{"compound": "trigonal InIrTeS3", "space_group": "P3m1, No. 156", "method": "r²SCAN+rVV10", "shear modulus [GPa]": 22, "Young's modulus [GPa]": 58}
{"compound": "monoclinic Ag15CuBe8Ge8O32", "space_group": "C2, No. 5", "method": "HSE06", "calculated band gap [eV]": 1.5}
{"compound": "trigonal Cs3TlMo2(SO4)6", "space_group": "P-3, No. 147", "method": "r²SCAN+U", "bulk modulus [GPa]": 27}
{"compound": "tetragonal La2NiO4", "space_group": "P4_2/ncm, No. 138", "method": "HSE06", "net magnetic moment [μB per atom]": 0.0}
{"compound": "trigonal Li2ZrN2", "space_group": "P-3m1, No. 164", "method": "r²SCAN", "shear modulus [GPa]": 122, "Young's modulus [GPa]": 285}
{"compound": "Sm3NiAlO7", "space_group": "P63", "method": "r²SCAN", "volume [Å³ per atom]": 13}
{"compound": "rhombohedral LiCu4As2", "space_group": "R-3m, No. 166", "method": "r²SCAN", "formation energy [eV per atom]": -0.2}
{"compound": "V5W16MoSnSb", "space_group": "I4mm", "method": "r²SCAN", "formation energy [eV per atom]": 0.0}
{"compound": "Hg5Te4Se", "space_group": "R3m", "method": "r²SCAN+rVV10", "volume [Å³ per atom]": 34}
{"compound": "orthorhombic BeSiN2", "space_group": "Pna2_1, No. 33", "method": "r²SCAN", "density [g/cm³]": 3.19, "energy above competing phases [meV/atom]": 26, "cohesive energy [eV/atom]": 5.88, "measured": "BeSiN2 (wurtzite, P63mc): density 3.12 g/cm³ (pycnometric)"}
{"compound": "CeMn7Pt24", "space_group": "Pm-3m", "method": "r²SCAN", "volume [Å³ per atom]": 15}
{"compound": "Fe6GeSb3", "space_group": "P63/m", "method": "r²SCAN", "bulk modulus [GPa]": 74}
{"compound": "trigonal ordered Sc0.5Al0.5N", "space_group": "P3m1, No. 156", "method": "HSE06", "calculated least direct gap [eV]": 4.63, "density [g/cm³]": 3.70, "energy above competing phases [meV/atom]": 217}
{"compound": "tetragonal Hf3Os2AuBi", "space_group": "I4/mmm, No. 139", "method": "r²SCAN", "formation energy [eV per atom]": -0.5}
{"compound": "orthorhombic Mn5As4", "space_group": "Cmc2_1, No. 36", "system": "(110) surface", "method": "r²SCAN", "surface energy [J/m²]": 0.9}
{"compound": "Dy2Hf2O7 pyrochlore", "method": "r²SCAN", "remark": "4f levels left out", "calculated least direct gap [eV]": 3.64}
{"compound": "tetragonal Mn5NiPd20I2", "space_group": "P4mm, No. 99", "method": "r²SCAN", "remark": "the magnetic order is undecided", "largest atomic moment [μB]": 4.21, "magnetisation [T]": 0.20, "size of the spin polarisation at Fermi level [%]": 26, "lead of parallel spins over the best other order [meV per magnetic atom]": -27}
{"compound": "tetragonal BaSrCaH4Cl2", "space_group": "P4/nmm, No. 129", "method": "r²SCAN", "bulk modulus [GPa]": 40}
{"compound": "orthorhombic TiMnCo", "space_group": "Imma, No. 74", "system": "(011) surface", "method": "r²SCAN", "surface energy [J/m²]": 2.4}
{"compound": "tetragonal ordered TiFe2Sn0.5Si0.5", "space_group": "P4/mmm, No. 123", "system": "(110) surface", "method": "r²SCAN", "remark": "may be polar", "surface energy [J/m²]": 2.2}
{"compound": "tetragonal NdOsSi3", "space_group": "I4mm, No. 107", "system": "(101) surface", "method": "r²SCAN", "surface energy [J/m²]": 1.6}
{"compound": "monoclinic ordered Ba0.5Sr0.5SnS2", "space_group": "Pc, No. 7", "method": "HSE06", "calculated least direct gap [eV]": 2.30, "calculated band gap with spin-orbit coupling [eV]": 2.09}
{"compound": "monoclinic Hg3Cd4O6(OH)Cl", "space_group": "C2/m, No. 12", "method": "G0W0 from r²SCAN (with r²SCAN's spin-orbit coupling added)", "calculated least direct gap by G0W0 with spin-orbit coupling [eV]": 2.49, "calculated excess of the least direct gap over the band gap by G0W0 with spin-orbit coupling [eV]": 0.02}
{"compound": "pseudowollastonite-type SrGeO3", "method": "r²SCAN", "shear modulus [GPa]": 38, "Young's modulus [GPa]": 97}